First-principles data

crystal & symmetry & system & functional & result \\
\hline
B6 Mg2 W1 & P6/mmm & Zn atom occupying a Mg lattice site, 1 in 8 & PBEsol & D(E) averaged from about 0.4 eV below to about 0.4 eV above E$_{F}$ 0.225 states/eV per atom \\
TiSiO$_{4}$ (titanium orthosilicate) & Cmmm & (100) facet, 15.7 Å film & PBE & ionization energy 7.48 eV \\
Al6 Co1 & - & (001)-oriented film, about 13 Å thick & r2SCAN & D(E) averaged from about 0.2 eV below to about 0.2 eV above E$_{F}$ 0.400 states/eV per atom \\
Nb1 P2 Ta1 & Pc & - & r2SCAN & bulk modulus B 205 GPa \\